Simulation summary

OH-terminated α-cristobalite SiO₂(101) bearing 4.9 single Si–OH groups per square nanometer, C atom (in a molecule with no bond to the surface; bonded to 3 H and C; one of 2 alike) of intact adsorbed Hf(MeCp)2Me(OMe), at a coverage of 0.61/nm²
functional: HSE06 ΔSCF on r2SCAN+rVV10 geometries
remark: not checked against measurements
core-level C 1s binding-energy shift (relative to C bonded to 3 H and C in gaseous Hf(MeCp)2Me(OMe)): -0.23 eV

bare α-Al2O3(0001), C atom (bonded to 2 F and C, and to Al of the surface) of intact adsorbed hexafluorobutadiene, coverage 0.73 per nm²
functional: PBEsol ΔSCF on r2SCAN+rVV10 geometries
remark: not checked against measurements
C 1s core-level shift (CLS) from the line of C with bonds to 2 F and to C in gas-phase C₄F₆: -2.94 eV

(0001)-oriented β-Si₃N₄ with surface concentrations of 6.0 × 10¹⁴ NH₂/cm² and 6.0 × 10¹⁴ NH/cm², C atom (in C8H10O2Ru; bonded to 2 H, C and Ru; one of 2 alike) of the adsorbed product of the step Ru(dmbd)(CO)3 → Ru(dmbd)(CO)2* + CO (dmbd = 2,3-dimethylbutadiene), at a coverage of 0.67/nm²
functional: HSE06 ΔSCF on r2SCAN+rVV10 geometries
remark: not checked against measurements; the product may have lower forms
core-level C 1s binding-energy shift (relative to C bonded to 2 H, C and Ru in gaseous Ru(dmbd)(CO)3): -2.08 eV

bare Mo(110) slab, C atom (in C6H18HfN3; bonded to 3 H and N; C-N 1.47 Å; one of 5 alike) of the adsorbed product of the step Hf(NMe2)4 → Hf(NMe2)3* + NMe2*, at a coverage of 0.89/nm²
functional: r2SCAN ΔSCF on r2SCAN+rVV10 geometries
remark: not checked against measurements; the product may have lower forms
chemical shift of the carbon 1s binding energy relative to C with 3 H and one N as neighbours in TDMAH vapour, with the surface's pre-adsorption work function added: -0.71 eV
initial-state component of the C 1s chemical shift with respect to C with one N and 3 H neighbours in tetrakis(dimethylamino)hafnium vapour, after addition of the pre-adsorption surface work function: 1.84 eV
final-state (screening) part of the C 1s shift (relative to C bonded to 3 H and N in gaseous Hf(NMe2)4, after adding the adsorbate-free surface's work function): -2.55 eV